DFT results

Calculations on the (100) surface of BaLaNO (space group Pca21) (11.1 Å film) with HISS yield a calculated smallest direct gap of 1.679 eV.

With r²SCAN, we obtain for a (110) film of BaPdS2 (barium palladium sulfide) (about 11 Å thick) a calculated smallest direct gap of 0.541 eV.

With HSE06+D3, we obtain for a sheet of monoclinic AuNbS3 (gold niobium sulfide) (space group P2_1/m) (2 layers) a calculated smallest direct gap of 0.888 eV.

With TM, we obtain for the (010) face of monoclinic TiGeN2O (space group Cc) (12.0 Å film) a calculated smallest direct gap of 1.996 eV.

Calculations on the (0001) face of trigonal Pd2TeSe6 (space group P-31m) (4.8 Å film) with r²SCAN yield a calculated smallest direct gap of 0.571 eV.

Calculations on a sheet of Cu2TeCl6 (space group R-3) (1 layer) with HSE06+D3 yield a calculated smallest direct gap of 2.993 eV.

As measured, Cd0.75Hg0.25Te (alloy, F-43m) has an optical gap of 1.03 eV (film, electrodeposited, annealed at 300 C, optical absorption). Calculations on the (11-20) surface of Cd3HgTe4 (space group P3m1) (11.5 Å film) with HISS yield a calculated smallest direct gap of 2.132 eV.

Experimentally, bulk Si (BC8, Ia-3) has a band gap of 0.03 eV (direct). With HSE, we obtain for the (110) face of BC8 Si (7.0 Å film, hydrogen-capped) a calculated smallest direct gap of 1.683 eV.